Calculated properties

Ca1 F5 Sb1 (Cc, #9) | DD-r²SCANH with spin-orbit coupling | difference between the lowest direct and fundamental band gaps (E_dir − Eg) in DD-r2SCANH: 0.02 eV